Simulation summary

Within HSEsol, a (100)-oriented surface of tetragonal MnAuAg (space group #107) (5.0 Å thick film) is found to have a calculated E_gap of 0.0 eV.

Within v2-sregTM, a (110)-oriented surface of cubic MgYPdAg (space group #216) (7.2 Å thick film) is found to have a calculated E_gap of 0.0 eV.

Within hybrid DFT (HSE06), monoclinic Pd5Ag2 (space group #15) is found to have a calculated E_gap of 0.0 eV.

Within hybrid DFT (HSE06), a (010)-oriented surface of monoclinic CsH2N (space group #11) (10.4 Å thick film) is found to have a calculated E_gap of 2.8 eV.

Within r2SCAN+D3(BJ), monoclinic VTaO4 (space group #14) is found to have a calculated E_gap of 0.2 eV.

Within DFT (PBEsol), orthorhombic Hf3Ni2Zn9 (space group #71) is found to have a calculated E_gap of 0.0 eV.

tetragonal Fe2Ir3Zn (space group #123) was studied in OFR2, where its calculated E_gap equals 0.0 eV.

Within hybrid DFT (HSE06), Rh5Si3 (space group Pbam) is found to have a calculated E_gap of 0.0 eV.

A free-standing 2D crystal of monoclinic ZrSnPtS6 (space group #8) (2-layer-thick film) was studied in hybrid DFT (HSE06), where its calculated E_gap equals 2.1 eV.

orthorhombic YScN2 (space group #47) was studied in hybrid DFT (HSE06), where its calculated E_gap equals 1.0 eV.

Within r2SCAN+SOC, ZrPtSi2 (space group Cmcm) is found to have a calculated E_gap of 0.0 eV.

Within hybrid DFT (HSE06), tetragonal Sc4TiN4 (space group #87) is found to have a calculated E_gap of 0.0 eV.